r2SCAN run on Ho6WO12 (R-3) finished: formation enthalpy = -3.69 eV per atom
r2SCAN run on HfTi5C3 (C2/m) finished: electric field gradient V_zz at Hf = 40.5 ×10²¹ V/m², asymmetry parameter η of the Hf EFG tensor = 0.80, modulus of the hafnium nuclear quadrupole coupling e²Qq/h = 3297 MHz, highest nuclear quadrupole resonance frequency of hafnium = 658 MHz
r2SCAN run on Ba2Ge3 (Cmcm, #63) finished: nearest-neighbour Ge–Ge distance = 2.52 angstrom, first-neighbor distance r(Ba–Ge) = 3.40 angstrom
r²SCAN+rVV10 run on LaAgTeSe (P21/c, #14) finished: mean Ag Bader volume = 20.6 Å³, mean La Bader volume = 22.3 Å³, mean Te Bader volume = 34.0 Å³, mean Se Bader volume = 29.4 Å³